With r²SCAN on HSE06 geometries, we obtain for a Ga dopant on an In site adjacent to a Mo dopant on an In site in c-In2O3 (charge +1, spin 1, on the In site with 6 O at a mean 2.18 Å and the In site with 6 O at a mean 2.19 Å, about C1 symmetry, nucleus: Mo with 6 O at 2.00 to 2.17 Å, part of the defect and with the most spin) (remark: transition-metal guests' couplings missed their lab check; the orbital term is left out, and may be large) a ⁹⁵Mo Fermi-contact hyperfine constant of 74.5 MHz and an anisotropic ⁹⁵Mo hyperfine constant b (A∥ = a + 2b) of -9.02 MHz.